Calculated properties

1. F/NH-terminated amorphous Si₃N₄ (4.3 F nm⁻², 4.3 NH nm⁻²), reaction N-H* + Ru(dmbd)(CO)3 → N-Ru(CO)3(dmbd·H)* (Ru(dmbd)(CO)3 = tricarbonyl(2,3-dimethylbutadiene)ruthenium), A = 1.16 nm² per cell: r2SCAN+rVV10 (remark: not checked against measurements; its edge-sharing tetrahedra may be unusually reactive; one patch of a glass that a learned potential made; the slab has a lower form) ΔE_r for forming the adsorbed products from the non-interacting reactants -0.15 eV
2. bare (111) face of copper, reaction Hf(MeCp)2Me2 → Hf(MeCp)2Me* + Me* (Hf(MeCp)2Me2 = dimethylbis(methylcyclopentadienyl)hafnium) at a full inhibitor layer of butanethiol (bound by BuSH → C4H9S* + ½ H2; 6.1 per nm²), A = 1.48 nm² per cell: optB88-vdW//r2SCAN+rVV10 (remark: not checked against measurements; a higher saddle may lie on the way; a surface atom is drawn up, over an unknown barrier; from a constrained structure, not a true saddle; the top may be a constrained point on the way into the layer) apparent activation energy relative to the separated reactants 2.72 eV, E_TS(inhibited) − E_TS(uninhibited), each at its best site 2.82 eV
3. amorphous HfO₂ with 6.7 OH per 100 Å² of surface, reaction O-H* + HfCp(OMe)3 → O-Hf(C5H5)(OMe)2* + MeOH (HfCp(OMe)3 = (cyclopentadienyl)trimethoxohafnium) at a full inhibitor layer of acetic acid (bound by AcOH + OH* → C2H3O2* + H2O; 6.7 per nm²), less one molecule per cell,, 10 Pa gas pressure, 1.19 nm² cell: transition-state theory on HSE06-D3(BJ)//r2SCAN+rVV10 (remark: not checked against measurements; a spectator ligand has slipped on or left its metal; an unconfirmed saddle; one patch of a glass that a learned potential made; other bonds change too; with estimated vibrations) common logarithm of the net per-site reaction rate in s⁻¹ at 150 °C, competition from other reactions ignored -8.4, common logarithm of the net per-site reaction rate in s⁻¹ at 250 °C, competition from other reactions ignored -8.2, common logarithm of the net per-site reaction rate in s⁻¹ at 350 °C, competition from other reactions ignored -8.1
4. model of the native oxide film on cobalt, wurtzite CoO(0001) with bridging OH at a surface density of 5.7 nm⁻², reaction Ru(tmm)(CO)3 → C7H5O3Ru* + H* (by C-H scission, and then H2O leaves to the gas; Ru(tmm)(CO)3 = tricarbonyl(trimethylenemethane)ruthenium) at a full inhibitor layer of 3-hexyne (bound by hexyne + H* → C6H11*; 2.8 per nm²), A = 1.40 nm² per cell: optB88-vdW//r2SCAN+rVV10 (remark: not checked against measurements; this method nearly closes the oxide's gap) ΔE_r for forming the adsorbed products from the non-interacting reactants 1.93 eV, energy of the separated products relative to the separated reactants 2.99 eV